crystal; symmetry; system; method; result
TiTaC; #160; -; mBEEF; "density of states within about 0.2 eV of the Fermi level 0.658 states/eV per atom; mean Fermi velocity 3.702 10⁵ m/s; Drude plasma energy (mean over directions) 4.583 eV; Drude plasma energy (in the basal plane) 4.282 eV; Drude plasma energy (along c) 5.133 eV; resistivity times mean free path, ρλ (mean over directions) 10.12 10⁻¹⁶ Ω m²"
TaRuIrCu; #47; -; SOGGA; "density of states within about 0.2 eV of the Fermi level 0.882 states/eV per atom; mean Fermi velocity 2.852 10⁵ m/s"
Hf4NiSi; I422; -; optB88-vdW; density of states within about 0.2 eV of the Fermi level 1.103 states/eV per atom
δ′-Ti2N; I41/amd; -; HSE; density of states within about 0.2 eV of the Fermi level 0.271 states/eV per atom
MoCuNi₂; #119; -; BEEF-vdW; "density of states within about 0.2 eV of the Fermi level 1.130 states/eV per atom; mean Fermi velocity 2.092 10⁵ m/s"
NbAgCu₄; #216; -; HSE; density of states within about 0.2 eV of the Fermi level 0.338 states/eV per atom
CrB₄; #71; -; r²SCAN; density of states within about 0.2 eV of the Fermi level 0.100 states/eV per atom
Sc2NbAlC; P4/mmm; -; HSE12s; density of states within about 0.2 eV of the Fermi level 0.470 states/eV per atom
VMo2CrO6; R3; -; HSE12s; density of states within about 0.2 eV of the Fermi level 0.340 states/eV per atom
Sc3GaN; P63/mmc; -; HSE; density of states within about 0.2 eV of the Fermi level 0.696 states/eV per atom
GeSiCSn; #156; pressurized to 15 GPa; PBEsol+SOC; density of states within about 0.2 eV of the Fermi level 0.066 states/eV per atom
La₂YO₃; #164; (0001) biaxial strain, ε = +1.2%; WC; density of states within about 0.2 eV of the Fermi level 0.463 states/eV per atom
SrRhGe₃; #107; pressurized to 10 GPa; rev-vdW-DF2; density of states within about 0.2 eV of the Fermi level 0.321 states/eV per atom
IrCo₂GeSi₂; #99; -; LDA+SOC; density of states within about 0.2 eV of the Fermi level 0.679 states/eV per atom
ZnInCd₃; #8; cell parameters taken from ZnInGa₃; HSE; density of states within about 0.2 eV of the Fermi level 0.385 states/eV per atom
Au₂CuSn; #160; ε_biax = -1.5% in the (101̄0) plane, all other strains zero; vdW-DF-cx; "density of states within about 0.2 eV of the Fermi level 0.347 states/eV per atom; mean Fermi velocity 9.639 10⁵ m/s; energy relative to the unstrained cell 5.785 meV/atom; mean in-plane stress, positive in tension -3.299 GPa"
Cu₃Te₂; #155; cell parameters taken from Pd₃Te₂; HSE; density of states within about 0.2 eV of the Fermi level 0.620 states/eV per atom
ZrAg₂In; #216; -; HSE; "density of states within about 0.2 eV of the Fermi level 0.420 states/eV per atom; mean Fermi velocity 5.512 10⁵ m/s"
Ni₂CuSn; #139; -; SCAN+rVV10; "density of states within about 0.2 eV of the Fermi level 0.512 states/eV per atom; mean Fermi velocity 5.500 10⁵ m/s"
CaAg₃Ga; #107; cell parameters taken from SrAg₃Ga; r2SCAN+SOC; density of states within about 0.2 eV of the Fermi level 0.420 states/eV per atom
ZrMo₂CN₂; #107; -; GGA-PBEsol; "density of states within about 0.2 eV of the Fermi level 0.487 states/eV per atom; Drude plasma energy (mean over directions) 6.078 eV; Drude plasma energy (in the basal plane) 7.211 eV; Drude plasma energy (along c) 2.614 eV; resistivity times mean free path, ρλ (mean over directions) 7.908 10⁻¹⁶ Ω m²; resistivity times mean free path, ρλ (in the basal plane) 5.795 10⁻¹⁶ Ω m²"
TiMoCu; P4/nmm; -; LDA; density of states within about 0.2 eV of the Fermi level 0.541 states/eV per atom
Au₂CuAl; #123; -; GGA-PBEsol; "density of states within about 0.2 eV of the Fermi level 0.268 states/eV per atom; mean Fermi velocity 10.94 10⁵ m/s; shear modulus (Hill average) 29.84 GPa; Young's modulus (Hill average) 84.22 GPa; elastic constant C11 231.7 GPa; elastic constant C12 88.77 GPa"
TiMoSi₂C₄; #156; pressurized to 8 GPa; r2SCAN+SOC; density of states within about 0.2 eV of the Fermi level 0.220 states/eV per atom